First-principles data

When R-diniobium pentoxide (space group C2/m, No. 12) (ε_[100] = +2%, uniaxial) is calculated with PW91, the hole mass (harmonic mean over directions) is 2.070 m_e, the energy relative to the unstrained cell is 3.011 meV/atom and the uniaxial stress, positive in tension is 3.376 GPa.
We ran optB88-vdW on AlInAu2Sb4 (space group P222) and found that its formation energy is 0.11 eV per atom.
We ran r²SCAN+D3(BJ) on scandium orthotantalate (space group P-4m2, No. 115) (remark: without LO-TO splitting) and found that its highest zone-center phonon frequency is 696 cm⁻¹.
When Si₂GeO₆ (space group C222, No. 21) (biaxial ε∥ = +2%, (001) plane) is calculated with LDA, the lattice constant a is 5.213 Å, the lattice constant b is 9.163 Å, the lattice constant c is 5.501 Å, the density is 2.841 g/cm³, the mean distance to the nearest neighbour is 1.626 Å and the shortest distance from Si to its first shell of neighbours is 1.612 Å.